r2SCAN+rVV10 run on NiCl2(10-14) with one added NiCl2 unit, added Ni atom (originally bonded to 4 Cl) carrying 1 THF, cell area 1.44 nm² finished: Bader charge of the Ni atom = 1.12 e, sum of the Bader charges of the ligands = 0.11 e, distance the Ni atom is displaced outwards = 0.75 Å, length of the shortest bond between Ni and a surface atom = 2.24 Å, number of bonds still linking the Ni atom to the surface = 2
PBEsol run on Sc/V co-substituted Pca2₁ ZrO2 (Sc on 3.12% of cation sites, V on 3.12% of cation sites), stress-free cell, one SQS of composition Zr30ScVO64, uniform +P to -P reversal, polar ↔ spacer layers (remark: not checked against measurements) finished: ferroelectric switching energy barrier = 29.5 meV per formula unit, energy difference between the reversed and initial states at fixed dopant positions = -0.8 meV per formula unit, switched charge density along c divided by two (Ps) = 50.1 μC cm⁻²
HSE06 on r2SCAN geometries run on non-crystalline In–Ga–Zn oxide with [In]:[Ga]:[Zn] = 3:1:1, O atom (bonded to 1 Ga and 2 Zn at 1.81 to 1.91 Å), defect-free, melt-quenched sample 6 (remark: such values missed their lab check; a learned potential made the glass) finished: ¹⁷O quadrupolar coupling constant C_Q = 5.36 MHz
r2SCAN ΔSCF on r2SCAN+rVV10 geometries run on bare m-HfO2(-111) surface, Sn atom (in C6H18N3Sn; bonded to 3 N, and to 2 O of the surface) of the adsorbed product of the step Sn(NMe2)4 → Sn(NMe2)3* + NMe2*, areal coverage of 0.76 per square nanometer (remark: not checked against measurements; the product may have lower forms) finished: core-level Sn 3d5/2 binding-energy shift relative to Sn bonded to 4 N in gaseous Sn(NMe2)4 = 0.62 eV, initial-state part of the Sn 3d5/2 shift (relative to Sn bonded to 4 N in gaseous Sn(NMe2)4) = 1.68 eV, final-state (screening) part of the Sn 3d5/2 shift (relative to Sn bonded to 4 N in gaseous Sn(NMe2)4) = -1.06 eV
HSE06 on r2SCAN geometries run on a-InZnO (In:Zn = 1:2), O atom (bonded to 2 In and 2 Zn; 3.48 Å from the defect) at an O vacancy (charge +2; the missing O was bonded to 1 In and 3 Zn; nearest metals Zn at 2.5 Å, In at 2.8 Å, Zn at 2.9 Å, Zn at 3.0 Å and Zn at 3.1 Å) (remark: such values missed their lab check; a learned potential made the glass) finished: ¹⁷O quadrupolar coupling constant C_Q = -3.03 MHz
HSE06 on r2SCAN geometries run on single Ti atom inserted into an organosilicate glass network (SiCOH) with a 2:3 ratio of methyl groups to Si atoms, defect charge 0, energetically preferred site of each cell, arithmetic mean over cells (remark: not checked against measurements; the glass is a bond-switching model) finished: solution energy relative to a free Ti atom = -2.11 eV
HSE06 run on low quartz (SiO2), H_i-S_O associate, spin-polarized, total moment 1 μB at charge state +2 and 0 μB at charge state +1, not the lowest-energy structure but a metastable one at charge state +1 (remark: the same atoms are lower as another defect; the pair isn't bound at some charges) finished: (2+/+) CTL above the VBM = 0.26 eV, (2+/+) CTL below the CBM = 7.56 eV
r²SCAN run on non-crystalline In–Ga–Zn oxide with [In]:[Ga]:[Zn] = 3:2:1, Ga atom (bonded to 5 O; 2.40 Å from the defect) at interstitial H (charge +1; as a hydroxyl; nearest metals Ga at 2.4 Å, Zn at 2.4 Å, Zn at 2.6 Å, In at 2.6 Å and In at 2.7 Å) (remark: such values missed their lab check; a learned potential made the glass) finished: ⁷¹Ga quadrupolar coupling constant C_Q = 22.0 MHz, quadrupole asymmetry parameter η = 0.67
CCSD(T)//ωB97X-D3(BJ) run on the gas-phase ion-pair formation e⁻ + BMe2(Me-amd) → BMe2⁺ + Me-amd⁻ + e⁻, Me-amd: N,N'-dimethylacetamidinato (remark: not checked against measurements) finished: 0 K thermochemical threshold energy = 9.48 eV
rev-vdW-DF2 run on reaction Ru(cymene)(tmm)* + O* → Ru(cyclo[C(CH(CH3)2)CHCHC(CH2)CHCH])(tmm)* + OH* on Ru(0001) precovered with 7.5 O per nm², 1.59 nm² cell, cymene: p-cymene, tmm: trimethylenemethane (remark: this method missed its lab check on clean surfaces' barriers) finished: Ea relative to separately adsorbed reactants = 1.49 eV
r²SCAN run on Ta2C (P-3m1), point defect B_i, another low-energy configuration, substitutional B on the C sublattice with the ejected C left off-lattice, B with 6 Ta and 1 C neighbors and 0.11 Å from the closest C site of the perfect crystal (remark: not checked against measurements) finished: energy relative to the most stable r2SCAN site (B with 6 Ta and 2 C neighbors) excluding zero-point energy = 0.02 eV
ωB97X-D3(BJ) run on transition state of the gas-phase silylation Sc(acac)3 + SiH4 → Sc(SiH3)(acac)2 + Hacac, singlet path; Hacac: acetylacetone (enol), acac: acetylacetonate finished: magnitude of the imaginary vibrational frequency = 98 cm⁻¹, q_Hirshfeld (first reactant fragment) = 0.21 e
r2SCAN ΔSCF on r2SCAN+rVV10 geometries run on hydroxylated wurtzite ZnO(10-10), with 3.0 terminal OH, 3.0 bridging OH and 3.0 H2O per nm², O atom (in C5H7O2; bonded to C, and to Zn of the surface; one of 2 alike) of reacted acetylacetone (enol) (split into C5H7O2 (on Zn) and H (on O)), coverage 0.75 per nm² (remark: other products may be lower) finished: binding energy Eb of the oxygen 1s level with respect to the vacuum level of the surface without adsorbates (calibrated to one measured line) = 535.98 eV, binding energy offset of the oxygen 1s photoemission peak from the substrate's own peak = 1.03 eV, initial-state contribution to the O 1s core-level shift relative to the substrate peak = 0.18 eV, ΔBE_final(O 1s) vs. substrate peak = 0.85 eV
HSE06 on r2SCAN geometries run on non-crystalline In–Ga–Zn oxide with [In]:[Ga]:[Zn] = 5:1:6, O atom (bonded to 2 In and 1 Zn; 3.18 Å from the defect) at an O vacancy (charge +2; the missing O was bonded to 2 In and 1 Ga; nearest metals Ga at 1.8 Å, In at 2.4 Å, In at 2.6 Å, Zn at 3.2 Å and In at 3.5 Å) (remark: such values missed their lab check; a learned potential made the glass) finished: ¹⁷O quadrupolar coupling constant C_Q = 6.68 MHz
HSE06 on r2SCAN+rVV10 geometries run on antipolar orthorhombic (Pbca) HfO2 with La on 12.5% of the cation sites and compensating vacancies on 3.12% of the O sites, with the dopants clustered on neighbouring sites, stress-free, Hf28La4O62 cell (remark: not checked against measurements; the polar phase is strongly distorted) finished: energy above the polar orthorhombic phase (Pca2_1) = -7.8 meV per formula unit
ωB97X-D3(BJ) run on pre-reaction complex of the gas-phase ligand exchange ReCl5 + AlI3 → ReCl4I + AlClI2, triplet spin state finished: length of the Re–Cl bond that is cleaved in the reaction = 2.41 Å, Re-Cl Mayer bond order (bond broken by the reaction) = 0.66, length of the Al–I bond that is cleaved in the reaction = 2.47 Å, Al-I Mayer bond order (bond broken by the reaction) = 1.11, r_Re–I (bond formed during the reaction) = 4.19 Å, Mayer bond order of the Re–I bond formed in the reaction = 0.06
RPBE//r2SCAN+rVV10 run on ZrF4(100) in the β phase, ligand transfer F* + SiCl4 → Cl* + SiFCl3, which hands Cl to a top Zr atom (originally bonded to 6 F; already with 1 Cl in place of as many F), cell area 1.54 nm² (remark: not checked against measurements) finished: adsorption energy of the reactant in the initial state, negative when bound = 0.67 eV, ΔE_rxn (separated reactants → separated products) = 0.47 eV, reaction energy before product desorption, relative to the separated reactants = 0.94 eV, E_des(product) = -0.48 eV
r2SCAN+rVV10 run on Pca2₁ HfO2 with 6.25% Sc on cation sites, compensated by vacancies on 1.56% of O sites, ε = 0% (biaxial), (111) film, Hf30Sc2O63 SQS supercell, uniform P reversal along the tetragonal-mediated path finished: transition-state volume per cation = 33.07 Å^3, calculated bandgap energy (at the transition state) = 4.52 eV
r2SCAN-D4/SMD//B3LYP-D4 run on neutral aqueous hydrolysis of Ge(OH)F2–SiH3 (a cluster mimicking SiGe) at the Ge–Si bond, neat H₂O, associative path, 3 added explicit H₂O (remark: this method missed its lab check; ωB97M-V's barriers for Ge and SiGe are far above those from measured etch rates) finished: Gibbs free energy of activation ΔG‡ at 25 °C for the greatest climb from the reactants or any previously reached minimum = 162.3 kJ/mol, log10 of the per-bond transition state theory rate in s⁻¹ at 25 °C in pure H2O = -15.6
ωB97M-V/SMD//B3LYP-D4 run on the transition state in the aqueous oxidation of the Si-Si bond of Si(SiH3)(OH)2-SiH3 (a cluster model of silicon) by Br2, 3 further explicit waters, etchant at 1 mol/L, one-step oxidation; at this point: 2 Si-Br bonds form, Si-Si breaks and Br-Br breaks finished: Wiberg bond index of the Si–Si bond to the leaving group = 0.70, IAO atomic charge at the Si centre = 1.12 e, q_IAO(leaving Si) = 0.26 e, Wiberg index of the developing Si···Br bond = 0.12
r²SCAN run on AlCo (Pm-3m), Br bound to the Al vacancy, 8 Co and 6 Al around the bromine atom (remark: run without spin, though r2SCAN would give the crystal moments; rough, from a coarse k-mesh) finished: relaxation volume = 7.8 Å^3
r2SCAN+rVV10 run on Si(111), with one H on each top Si atom, reaction Si-H* + Ta(NMe2)5 → Si-Ta(NMe2)4* + HNMe2 (ligand exchange on a hydrogen-ended surface), 1.15 nm² cell (remark: not checked against measurements; a higher saddle may lie on the way) finished: reaction barrier with respect to the adsorbed initial state = 1.24 eV, ΔETS (vs. separated reactants) = 0.64 eV, Eb,rev from an intermediate state = 0.49 eV, effective barrier with desorption included (largest climb from any state to a later one along the reaction path) = 1.24 eV
rev-vdW-DF2 run on elementary reaction MoCl5(ads) + SiI3(ads) → MoCl4(ads) + SiClI3(ads) on Mo/Si-terminated tetr-MoSi2(110) (remark: this method missed its lab check) finished: Ea relative to separately adsorbed reactants = 1.07 eV
r2SCAN with half a core hole run on a-GaZnO (Ga:Zn = 2:1), O atom (neighbours Ga at 1.84 Å (which has 5 O), Ga at 1.86 Å (4 O), Ga at 1.96 Å (3 O); 2.85 Å from the defect) at an O vacancy (charge 0; the missing O was bonded to 3 Ga; nearest metals Ga at 1.5 Å, Ga at 1.9 Å, Ga at 2.2 Å, Ga at 3.1 Å and Zn at 3.4 Å), convolved with a 1 eV broadening function, energies calibrated on the observed peak of ZnO (remark: such values missed their lab check; a learned potential made the glass; includes a lasting rearrangement of the glass) finished: O K-edge absorption onset at a cross section of 0.25 Mb = 533.01 eV, center of mass of the O K-edge XAS spectrum between 528 and 548 eV = 539.23 eV, energy position of peak 1 of 3 in the O K-edge X-ray absorption near-edge structure = 536.7 eV, O K-edge absorption peak energy (2nd of 3 peaks) = 538.6 eV, O K-edge absorption peak energy (3rd of 3 peaks) = 543.8 eV